Computed values

CF2=CF-CF=CF2 adsorbed on pristine Cu(100), coverage 0.99 per nm², intact by r2SCAN+rVV10 => deformation energy of the surface 0.10 eV, deformation energy of the adsorbate 3.64 eV, interaction energy of the deformed adsorbate and surface -5.00 eV, nonlocal dispersion term of the adsorption energy -0.59 eV
InMe3 adsorbed on Ge(110), with one H on each top Ge atom, coverage 0.74 per nm², intact by r2SCAN+rVV10 => deformation energy of the surface 0.01 eV, deformation energy of the adsorbate 0.02 eV, interaction energy of the deformed adsorbate and surface -0.52 eV, nonlocal dispersion term of the adsorption energy -0.28 eV
ZrCp(NMe2)3 adsorbed on a free monolayer of WSe2, coverage 0.66 per nm², intact by r2SCAN+rVV10 => deformation energy of the surface 0.00 eV, deformation energy of the adsorbate 0.05 eV, interaction energy of the deformed adsorbate and surface -0.80 eV, nonlocal dispersion term of the adsorption energy -0.64 eV
WCl<sub>5</sub> on the bare Y<sub>2</sub>O<sub>3</sub>(111) surface, bixbyite structure, coverage 0.52 per nm², intact by r2SCAN+rVV10 => deformation energy of the surface 1.93 eV, deformation energy of the adsorbate 1.80 eV, interaction energy of the deformed adsorbate and surface -8.14 eV, nonlocal dispersion term of the adsorption energy -0.56 eV, zero-point energy change on adsorption 0.02 eV, highest harmonic wavenumber of the adsorbate 392 cm-1
InMe3 adsorbed on α-cristobalite SiO2(101) with 4.9 OCH3 per nm², coverage 0.61 per nm², intact by r2SCAN+rVV10 (remark: at best metastable, as a reacted form is lower in r2SCAN+rVV10) => deformation energy of the surface 0.21 eV, deformation energy of the adsorbate 0.06 eV, interaction energy of the deformed adsorbate and surface -1.05 eV, nonlocal dispersion term of the adsorption energy -0.42 eV
SF6 adsorbed on bare hexagonal La2O3(0001), coverage 0.83 per nm², intact by r2SCAN+rVV10 (remark: at best metastable, as a reacted form is lower in r2SCAN+rVV10) => deformation energy of the surface 0.00 eV, deformation energy of the adsorbate 0.00 eV, interaction energy of the deformed adsorbate and surface -0.31 eV, nonlocal dispersion term of the adsorption energy -0.21 eV
B<sub>2</sub>H<sub>6</sub> adsorption on Si(100)-2×1 with a single F on each atom of every dimer, coverage 0.85 per nm², intact by r2SCAN+rVV10 => deformation energy of the surface 0.02 eV, deformation energy of the adsorbate 0.00 eV, interaction energy of the deformed adsorbate and surface -0.28 eV, nonlocal dispersion term of the adsorption energy -0.15 eV
HBr adsorbed on bare amorphous Al2O3, coverage 0.90 per nm², intact by r2SCAN+rVV10 (remark: one small patch, and a learned potential made the glass; at best metastable, as a reacted form is lower in r2SCAN+rVV10) => deformation energy of the surface 0.13 eV, deformation energy of the adsorbate 0.01 eV, interaction energy of the deformed adsorbate and surface -0.73 eV, nonlocal dispersion term of the adsorption energy -0.19 eV, zero-point energy change on adsorption 0.05 eV, highest harmonic wavenumber of the adsorbate 2259 cm-1